Calculated properties

formula & symmetry & case & functional & remark & result \\
\hline
silicon & - & B$_{Si}$–Ge$_{Si}$ complex, charge -1, C3v symmetry, local vibrational mode: the 2nd highest of 2 & r2SCAN & - & fractional contribution of the defect's boron atom to the kinetic energy of the mode 0.82; largest single-atom fractional contribution to the mode kinetic energy among the 3 Si neighbors 2.08 Å away from the B of the defect 0.04; 2nd highest kinetic energy distribution (KED) fraction among the 3 silicon atoms 2.08 Å from the defect's boron 0.04; 3rd largest fractional contribution to the mode kinetic energy among the 3 Si neighbors 2.08 Å away from the B of the defect 0.04; mode KE fraction on one Ge (2.15 Å from defect B) 0.03; tilt of the defect B atom's oscillation direction away from ⟨111⟩ 0 ° \\
cubic indium oxide & - & Zr$_{In}$–O$_{i}$ complex, charge +1, C1 symmetry, local vibrational mode: the highest of 2, mainly a stretch of O-O & r2SCAN & - & normalised kinetic energy distribution (KED) weight in the mode for a neighbouring O atom 1.47 Å away from the defect's O 0.51; fractional contribution of the defect's oxygen atom to the kinetic energy of the mode 0.48; tilt of the defect O atom's oscillation direction away from ⟨110⟩ 15 ° \\
4H-silicon carbide & P6$_3$mc, #186 & B$_{C}$–C$_{i}$ complex, 4H polytype, charge -1, Cs symmetry, local vibrational mode: the 2nd highest of 3 found about its light atoms & r2SCAN & - & fractional contribution of the defect's carbon atom to the kinetic energy of the mode 0.72; higher of the kinetic energy distribution (KED) fractions for the 2 silicon atoms 1.78 Å from the defect's carbon 0.07; lesser of the fractional contributions to the mode kinetic energy from the 2 Si neighbours 1.78 Å away from the C of the defect 0.06; mode KE fraction on one nearby C 0.06; polar angle θ of the displacement relative to c (defect C) 89 ° \\
monoclinic HfO2 & P21/c & N on O's site, charge +4, at a 3-fold site of O, C1 symmetry, local vibrational mode: the 2nd highest of 2, an asymmetric O-N-O stretch & r2SCAN & - & fractional contribution of the defect's nitrogen atom to the kinetic energy of the mode 0.60; fractional contribution to the kinetic energy of the mode from one oxygen atom located 1.37 Å from the defect nitrogen 0.21; fractional contribution to the kinetic energy of the mode from one oxygen atom located 1.36 Å from the defect nitrogen 0.13 \\
aluminum nitride & - & Zn$_{Al}$–H$_{i}$ complex, charge 0, C3v symmetry, local vibrational mode: the only one, mainly a stretch of N-H & r2SCAN & - & fractional contribution of the defect's hydrogen atom to the kinetic energy of the mode 0.95; fractional contribution to the kinetic energy of the mode from one nitrogen atom located 1.01 Å from the defect hydrogen 0.05; polar angle θ of the displacement relative to c (defect H) 0 ° \\
HZO & Pc, #7 & N$_{O}$ defect, polar orthorhombic phase, Hf and Zr in alternate (001) planes, charge +3, at a 3-fold site of O, C1 symmetry, local vibrational mode: the 2nd highest of 2, mainly a stretch of O-N & r2SCAN & the structure may be metastable in r2SCAN; may lie within the host's longitudinal optical band & fractional contribution of the defect's nitrogen atom to the kinetic energy of the mode 0.63; fractional contribution to the kinetic energy of the mode from one oxygen atom located 1.46 Å from the defect nitrogen 0.27 \\
gallium arsenide & - & Si$_{As}$ defect, charge -1, Td symmetry, local vibrational mode: the only one, 3-fold degenerate & r2SCAN & - & fractional contribution of the defect's silicon atom to the kinetic energy of the mode 0.79; largest single-atom fractional contribution to the mode kinetic energy among the 4 Ga neighbors 2.37 Å away from the Si of the defect 0.05; 2nd highest kinetic energy distribution (KED) fraction among the 4 gallium atoms 2.37 Å from the defect's silicon 0.05; 3rd largest fractional contribution to the mode kinetic energy among the 4 Ga neighbors 2.37 Å away from the Si of the defect 0.05; 4th largest fractional contribution to the mode kinetic energy among the 4 Ga neighbours 2.37 Å away from the Si of the defect 0.05 \\
gallium nitride & - & B$_{Ga}$–H$_{i}$ complex, charge +1, Cs symmetry, local vibrational mode: the 11th highest of 13, in a phonon gap & r2SCAN & - & fractional contribution to the mode's kinetic energy from the largest contributor of 3 nitrogen atoms 1.52 Å from the defect's boron 0.20; fractional contribution of the defect's boron atom to the kinetic energy of the mode 0.19; fractional contribution to the kinetic energy of the mode from one nitrogen atom located 1.01 Å from the defect hydrogen 0.13; fraction of the mode's kinetic energy on an N atom 1.52 Å from the defect's B (2nd largest fraction among 3 such atoms) 0.12; fractional contribution to the mode's kinetic energy from the 3rd largest contributor of 3 nitrogen atoms 1.52 Å from the defect's boron 0.12 \\
indium phosphide & - & P$_{In}$–Si$_{In}$ complex, charge +1, Cs symmetry, local vibrational mode: the 3rd highest of 10 found about its light atoms & r2SCAN & the defect has a further local mode, which wasn't calculated; further local modes may be missing & fractional contribution of the defect's silicon atom to the kinetic energy of the mode 0.56; mode KE fraction on one P (2.34 Å from defect Si) 0.19; mode KE fraction on one P (2.33 Å from defect Si) 0.18; mode KE fraction on one P (2.21 Å from defect Si) 0.02; tilt of the defect Si atom's oscillation direction away from ⟨110⟩ 1 ° \\
m-zirconia & - & Si$_{Zr}$–H$_{i}$ complex, charge +1, C1 symmetry, local vibrational mode: the 5th highest of 6, mainly a stretch of O-Si & r2SCAN & - & fractional contribution to the kinetic energy of the mode from one oxygen atom located 1.65 Å from the defect silicon 0.42; fractional contribution of the defect's silicon atom to the kinetic energy of the mode 0.39; fractional contribution to the kinetic energy of the mode from one oxygen atom located 1.69 Å from the defect silicon 0.06; fractional contribution to the kinetic energy of the mode from one oxygen atom located 1.64 Å from the defect silicon 0.03 \\
β-silicon nitride & - & Al$_{Si}$–Si$_{N}$ complex, charge +4, Cs symmetry, local vibrational mode: the 3rd highest of 3, mostly of atoms other than the defect's Al, in a phonon gap & r2SCAN & may lie within the host's longitudinal optical band & proportion of the vibrational mode's kinetic energy carried by an N neighbour 1.98 Å away from the Al of the defect (greater share of 2 such neighbours) 0.23; mode KE fraction on one nearby N 0.16; fractional contribution to the kinetic energy of the mode from one nitrogen atom located 2.02 Å from the defect aluminum 0.16; fraction of the mode's kinetic energy on an N atom 1.98 Å from the defect's Al (smaller fraction of 2 such atoms) 0.10; mode KE fraction on one nearby Si 0.03 \\
hafnium silicate & I4$_1$/amd, #141 & B$_{Si}$–F$_{O}$ complex, charge 0, Cs symmetry, local vibrational mode: the 3rd highest of 3, in a phonon gap & r2SCAN & - & fractional contribution of the defect's boron atom to the kinetic energy of the mode 0.44; fractional contribution to the kinetic energy of the mode from one oxygen atom located 1.39 Å from the defect boron 0.20; proportion of the vibrational mode's kinetic energy carried by an O neighbour 1.40 Å away from the B of the defect (greater share of 2 such neighbours) 0.09; fraction of the mode's kinetic energy on an O atom 1.40 Å from the defect's B (smaller fraction of 2 such atoms) 0.09; fractional contribution of the defect's fluorine atom to the kinetic energy of the mode 0.04; polar angle θ of the displacement relative to c (defect B) 52 ° \\
alpha-quartz SiO2 & P3221 & Mg on Si's site next to interstitial H, charge -1, C1 symmetry, local vibrational mode: the highest of 3, mainly a stretch of O-H & r2SCAN & - & fractional contribution of the defect's hydrogen atom to the kinetic energy of the mode 0.94; fractional contribution to the kinetic energy of the mode from one oxygen atom located 0.98 Å from the defect hydrogen 0.06; polar angle θ of the displacement relative to c (defect H) 49 ° \\
β-gallium oxide & C2/m, #12 & Ti$_{Ga}$–O$_{i}$ complex, charge +1, at a 6-fold site of Ga and a 3-fold site of O, C1 symmetry, local vibrational mode: the only one, mainly a stretch of O-O & r2SCAN & - & normalised kinetic energy distribution (KED) weight in the mode for a neighbouring O atom 1.49 Å away from the defect's O 0.54; fractional contribution of the defect's oxygen atom to the kinetic energy of the mode 0.38 \\
zinc oxide & - & Al$_{Zn}$–N$_{O}$ complex, charge 0, Cs symmetry, local vibrational mode: the highest of 9, shared by the defect's Al and N & r2SCAN & - & fractional contribution of the defect's nitrogen atom to the kinetic energy of the mode 0.72; fractional contribution of the defect's aluminum atom to the kinetic energy of the mode 0.26; polar angle θ of the displacement relative to c (defect N) 72 ° \\
alpha-alumina & R-3c, #167 & C$_{O}$–Hf$_{Al}$ complex, charge -1, C1 symmetry, local vibrational mode: the highest of 2 & r2SCAN & - & fractional contribution of the defect's carbon atom to the kinetic energy of the mode 0.85; fractional contribution to the kinetic energy of the mode from one aluminum atom located 1.85 Å from the defect carbon 0.06; polar angle θ of the displacement relative to c (defect C) 44 ° \\